Simulation summary

Formula	System	Theory	Remark	Equilibrium charge state for E_F = E_VBM of a-ZrO2 [e]	Stable charge state with the Fermi level at the conduction band minimum of a-ZrO2 [e]
interstitial H near the interface of amorphous ZrO2 on amorphous Al2O3	1.9 Å into the amorphous ZrO2 from interface 2, bonded to 1 O at charge +1, bonded to 2 Zr at charge -1	DFT-r2SCAN	one site in one model; shallow levels aren't counted	1	-1